With r2SCAN, we obtain for an O atom (bonded to 1 In, 2 Ga and 1 Zn at 1.83 to 2.15 Å) in InGaZnO$_4$ in the amorphous state (non-defective cell, melt-quench realization 2) (remark: such values missed their lab check; a learned potential made the glass) a ¹⁷O quadrupole coupling C_Q (eQV_zz/h) of -2.72 MHz and an EFG asymmetry parameter η of 0.61.